DFT results

| Formula | Space group | System | Method | Remark | Result | experimental value |
|---|---|---|---|---|---|---|
| InGaP2 | Pmc21 | - | HSE | - | total magnetic moment per atom 0.00 Bohr magnetons per atom | - |
| Pd8BiS | I4/mmm, No. 139 | - | r²SCAN+rVV10 | - | volume per atom 16.3 Å³ per atom | - |
| double perovskite Ba2YReO6 | - | - | r²SCAN | the magnetic order is undecided | total magnetic moment per atom 0.20 Bohr magnetons per atom | - |
| Li10Mg9Ta4O24 | P1, No. 1 | - | r²SCAN | - | B0 127 GPa | - |
| CoPdPt2 | R-3m | (0001) surface | RPBE | - | non-dissociative O2 adsorption energy with the RPBE functional -0.18 eV | - |
| SiO2 | I4/m, No. 87 | - | r²SCAN | - | formation energy from the elements -3.00 eV atom⁻¹ | SiO2 (alpha quartz, P3121): formation enthalpy -910.7 kJ/mol (single crystal, 298.15 K) |
| Zn4TiGe2SiN8 | P1, No. 1 | - | HSE | - | calculated direct gap Eg^dir 4.09 eV | - |
| ZrPtGe | Pnma, No. 62 | - | r²SCAN | - | shear modulus G 89 GPa; modulus of elasticity 229 GPa | - |
| NaCaGeTeSe2 | C2/m, No. 12 | - | r²SCAN+rVV10 | - | volume per atom 28.0 Å³ per atom | - |
| ZnGeP2 | P-42c | start: r²SCAN | G0W0 from r²SCAN | - | lowest direct r2SCAN+G0W0 bandgap 1.39 eV; ΔEg (direct minus fundamental, G0W0 from r²SCAN) 0.36 eV | ZnGeP2 (chalcopyrite, I-42d): smallest direct gap 2.37 eV (298 K) |
| CdZn4S5 | I-4, No. 82 | - | r²SCAN+rVV10 | - | total magnetic moment per atom 0.00 Bohr magnetons per atom | - |
| Ag2ZnSiS4 | I-4, No. 82 | - | DD-r²SCANH with spin-orbit coupling | - | calculated energy gap 3.26 eV | Ag2ZnSiS4 (Pc): optical gap 3.28 eV |
| WCo2Ir | Cmcm, No. 63 | - | r²SCAN | - | density 16.27 g/cm3; formation energy ΔEcp relative to the most competing phases 51 meV atom⁻¹; crystal binding energy relative to isolated atoms 6.22 eV atom⁻¹; total DOS at the Fermi energy 0.48 per eV per atom | - |
| MgAs2 | I4122, No. 98 | - | r²SCAN+rVV10 | - | B0 44 GPa | - |
| ZnPd3O6 | Cmmm | - | r²SCAN | - | formation energy from the elements -0.77 eV atom⁻¹ | - |
| ordered inverse spinel Mg2MnO4(110) surface | - | on: anion | r²SCAN | - | adsorption energy of atomic hydrogen on a surface anion -0.76 eV | - |